Calculated properties

| formula | space group | case | theory | remark | result |
|---|---|---|---|---|---|
| SnO (tin monoxide) | Pbcm, #57 | electron transport | HSE06 with spin–orbit coupling | - | peak relaxation-time-normalized power factor at 300 K 14 ×10¹⁰ W/(m K² s); peak relaxation-time-normalized power factor at 600 K 43 ×10¹⁰ W/(m K² s); peak relaxation-time-normalized power factor at 900 K 76 ×10¹⁰ W/(m K² s) |
| CaCd2Sb2 | P-3m1 | - | r²SCAN+rVV10 | - | maximum phonon wavenumber 195 cm⁻¹; frequency of the uppermost LO branch as q → 0 194 cm⁻¹; mean phonon frequency 106 cm⁻¹; Debye temperature θD from the average phonon frequency 204 K; maximum phonon gap 14 cm⁻¹; zero-point energy correction 19.8 meV/atom |
| NaBaSc(BO3)2 | R-3 | - | r²SCAN | without LO-TO splitting | highest optical phonon frequency at Γ 1258 cm⁻¹ |
| MgP2 | Pna2_1, #33 | - | r²SCAN | - | maximum longitudinal piezoelectric stress coefficient 0.14 C/m²; highest longitudinal piezoelectric charge constant d 2.3 pC/N; largest piezoelectric shear constant d 4.2 pC/N; magnitude of dh 0.9 pC/N; maximum longitudinal g coefficient 31.4 mV m/N; largest squared electromechanical coupling coefficient for thickness vibration 0.3 % |